When Cd5 S4 Se1 (Cmc2₁, orthorhombic) is calculated with r2SCAN, the volumetric mass density is 4.90 g cm⁻³, the energy above the lowest-energy combination of other phases is 2 meV/atom and the cohesive energy (E_coh) is 2.77 eV atom⁻¹. When Be2 Cu1 (Fd3̄m, cubic) is calculated with r2SCAN, the volumetric mass density is 5.11 g cm⁻³, the energy above the lowest-energy combination of other phases is -32 meV/atom, the cohesive energy (E_coh) is 3.98 eV atom⁻¹ and the density of states at the Fermi energy is 0.14 per eV per atom. When Fe3 Zr1 (P3m1, trigonal) is calculated with r2SCAN, the volumetric mass density is 7.51 g cm⁻³, the energy above the lowest-energy combination of other phases is 18 meV/atom, the cohesive energy (E_coh) is 5.06 eV atom⁻¹ and the density of states at the Fermi energy is 0.46 per eV per atom. When Ba2 Nd1 O11 V3 (P2₁/c, monoclinic) is calculated with HSE06, the volumetric mass density is 4.70 g cm⁻³ and the energy above the lowest-energy combination of other phases is 11 meV/atom. When Si4 Y5 (phase not stated) is measured, the density is 4.51 g/cm³ (X-ray). When Si4 Y5 (P4₁2₁2, tetragonal) is calculated with r2SCAN, the volumetric mass density is 4.40 g cm⁻³, the energy above the lowest-energy combination of other phases is 11 meV/atom, the cohesive energy (E_coh) is 5.20 eV atom⁻¹ and the density of states at the Fermi energy is 0.79 per eV per atom. When Hf1 O1 Zr4 (C2/c, monoclinic) is calculated with r2SCAN, the volumetric mass density is 7.85 g cm⁻³, the energy above the lowest-energy combination of other phases is 24 meV/atom, the cohesive energy (E_coh) is 6.33 eV atom⁻¹ and the density of states at the Fermi energy is 0.49 per eV per atom. We ran r2SCAN on Pt1 Ru63 (Fmm2, orthorhombic) and found that its volumetric mass density is 12.60 g cm⁻³, its energy above the lowest-energy combination of other phases is 2 meV/atom, its cohesive energy (E_coh) is 6.29 eV atom⁻¹ and its density of states at the Fermi energy is 0.73 per eV per atom. We ran r2SCAN+rVV10 on Bi1 S6 Sc3 (P2₁/m, monoclinic) and found that its volumetric mass density is 4.29 g cm⁻³, its energy above the lowest-energy combination of other phases is 35 meV/atom and its cohesive energy (E_coh) is 5.09 eV atom⁻¹. When Ag2 Mg1 Se4 Si1 (Pc, monoclinic) is calculated with r2SCAN, the volumetric mass density is 4.82 g cm⁻³, the energy above the lowest-energy combination of other phases is 14 meV/atom and the cohesive energy (E_coh) is 3.41 eV atom⁻¹. We ran r2SCAN on Ga2 Pd8 Te1 (P4/mmm, tetragonal) and found that its volumetric mass density is 10.60 g cm⁻³, its energy above the lowest-energy combination of other phases is 17 meV/atom, its cohesive energy (E_coh) is 4.15 eV atom⁻¹ and its density of states at the Fermi energy is 0.26 per eV per atom. Experiment gives Ta (Im-3m) a cohesive energy of 187 kcal/mol (heat of atomisation). Experiment gives Ta (cubic, Im-3m) a density of 16.6 g/cm³. When Ta (P6₃/mmc, hexagonal) (no spin) is calculated with r2SCAN, the volumetric mass density is 16.19 g cm⁻³, the cohesive energy (E_coh) is 7.87 eV atom⁻¹ and the density of states at the Fermi energy is 0.445 per eV per atom. We ran HSE06 on SmBi3O4Cl4 (P4mm) and found that its volumetric mass density is 7.20 g cm⁻³ and its energy above the lowest-energy combination of other phases is 9 meV/atom.